Simulation summary

Within HSE06, In₂AlSb₂As (11-20) (P3m1, #156) (thickness t = 8.9 Å) is found to have an E_vac − E_CBM of 3.75 eV.

Si substituting for P (next to 3 Al and 1 Ga) in GaAlP₂ (P3m1, #156) (1/18 substitution) was studied in PBEsol+D3(BJ) (remark: doubtful), where its total spin magnetic moment of the cell equals 0.498 μB and its highest spin moment of any atom equals 0.065 μB.

Within HSE06, a two-dimensional crystal of SnSb₂S₂Te₂ (R3m, #160) (1 ML) (remark: doubtful) is found to have an E_vac − E_CBM of 4.72 eV.

Within HSE06@PBE, rhombohedral BiAlO₃ (11-20) (R3c, #161) (thickness t = 5.4 Å) is found to have a calculated electronic band gap of 3.79 eV.